Computed values

1. film of CuPd (110) on ZrSiO₄ (100) (zircon structure): r²SCAN+rVV10 equilibrium interfacial distance d_0 1.83 Å
2. I4̄2d CuAlS₂ (101)/F4̄3m BAs (110) interface: r²SCAN+rVV10 with HSE06 band edges VBO (film − the substrate) -1.03 eV, CBO (film − the substrate) 0.352 eV
3. R3̄c Al₂O₃ (0001)/R3m MoS₂ (0001) interface: r²SCAN+rVV10 with HSE06 band edges VBO (film − the substrate) -1.64 eV, CBO (film − the substrate) 5.14 eV
4. CdBr2 on arsenene: HSE06 with r²SCAN's spin-orbit shift calculated bandgap of the bottom layer 2.12 eV, calculated bandgap of the top layer 4.38 eV
5. P6̄m2 NbN (101̄0)/R3m InGaZnO₄ (112̄0) junction: r²SCAN+rVV10 smallest cross-interface atomic separation 1.87 Å, interface dipole 0.817 eV
6. Fd3̄m Si (100)/F4̄3m InP (100) junction: r²SCAN+rVV10 smallest cross-interface atomic separation 2.25 Å
7. P2₁ HfZrO₄ (001) [ferroelectric hafnia (100)]/Pnma Ca₂Si (001) interface: r²SCAN+rVV10 with HSE06 band edges VBO (film − the substrate) -4.80 eV, CBO (film − the substrate) 0.239 eV
8. Fm-3m Cu(100) on Cmc21 Si2N2O(110): r²SCAN+rVV10 (remark: this method failed a lab check: work of separation) ideal work of separation (W_sep) 1.93 J/m²